Simulation summary

According to DFT-r2SCAN, Ag3Te2Se (space group Immm) has a Fermi-level density of states of 0.54 per eV per atom. According to DFT-r2SCAN, the Sc-Mg-Ir compound Sc₃Mg₂Ir (space group Cmmm) has a Fermi-level density of states of 0.59 per eV per atom. According to DFT-r2SCAN, the Mg-Pt-Bi compound MgPt₆Bi (space group P4/mmm) has a Fermi-level density of states of 0.52 per eV per atom. According to DFT-r2SCAN, the Np-Cu-Al compound NpCu₅Al₇ (space group Imm2) has a Fermi-level density of states of 0.24 per eV per atom. At the DFT-r2SCAN level, the Rh-Pt-Ga compound RhPtGa₄ (space group P4/mmm) shows a Fermi-level density of states of 0.39 per eV per atom. At the r2SCAN+rVV10 level, potassium neptunium zirconium telluride (K₃NpZr₂Te₆) (space group P-1) shows a Fermi-level density of states of 0.30 per eV per atom. At the DFT-r2SCAN level, the Ca-Cu-Ga compound Ca₂Cu₄Ga₃ (space group Cmce) shows a Fermi-level density of states of 0.36 per eV per atom. At the DFT-r2SCAN level, the La-Rh-Zn compound La₂RhZn (space group P2₁/m) shows a Fermi-level density of states of 0.70 per eV per atom.